Simulation summary

Task: estimate the r²SCAN result for La₃NiGa (#26).
Answer: formation energy -0.4 eV per atom

Task: estimate the Boltzmann equation in r²SCAN+U result for Ni₄TiGeO₈ (#216) (remark: without scattering by spins).
Answer: ratio of the best direction's lattice thermal conductivity to the worst's at 300 K by the Boltzmann equation in r2SCAN+U 1.00, lattice thermal conductivity in its worst direction at 300 K by the Boltzmann equation in r2SCAN+U 26.38 W/(m K) and mean lattice thermal conductivity in r2SCAN+U at 300 K 26.4 W/(m K)